Computed values

B on Ga's site next to Sc on Ga's site in wurtzite GaN [P63mc] (charge +1, spin 1/2, about Cs symmetry, nucleus: Ga with 4 N at 1.92 to 1.96 Å, 1.96 Å from the atom with the most spin) was studied in PBEsol on HSE06 geometries (remark: the isotropic part lacks core polarization), where its isotropic hyperfine parameter a(⁶⁹Ga) equals -76.2 MHz and its dipolar hyperfine coupling T(⁶⁹Ga) (A∥ = A_iso + 2T) equals 3.06 MHz.

Within HSE06, O at the P position next to Zn at the Ga position in zinc-blende gallium phosphide (charge -1, spin 1/2, about Cs symmetry, nucleus: Ga with 4 P at 2.35 to 2.37 Å, 3.92 Å from the atom with the most spin, mean of 2 alike) (remark: this charge is never the stable one; the isotropic part lacks core polarization) is found to have an isotropic hyperfine parameter a(⁶⁹Ga) of 146 MHz and a dipolar hyperfine coupling T(⁶⁹Ga) (A∥ = A_iso + 2T) of 5.72 MHz.

Within r2SCAN on HSE06 geometries, an interstitial W atom in cubic gallium arsenide (charge +1, spin 1/2, about C3v symmetry, nucleus: Ga with 4 As at 2.44 to 2.46 Å, 4.73 Å from the atom with the most spin, mean of 3 alike) (remark: the isotropic part lacks core polarization; in a test radical the isotropic part was over 25% off the all-electron value) is found to have an isotropic hyperfine parameter a(⁶⁹Ga) of 18.0 MHz and a dipolar hyperfine coupling T(⁶⁹Ga) (A∥ = A_iso + 2T) of 1.52 MHz.

C at the O position next to Ca at the Ga position in monoclinic gallium oxide (charge 0, spin 1/2, on the O site with 3 Ga at a mean 1.91 Å and the Ga site with 6 O at a mean 2.00 Å, about C1 symmetry, nucleus: Ga with 3 O at 1.84 to 1.87 Å and 1 C at 1.95 Å, 1.95 Å from the atom with the most spin) was studied in DD-PBE0 on HSE06 geometries (remark: the isotropic part lacks core polarization), where its isotropic hyperfine parameter a(⁶⁹Ga) equals -108 MHz and its dipolar hyperfine coupling T(⁶⁹Ga) (A∥ = A_iso + 2T) equals 8.98 MHz.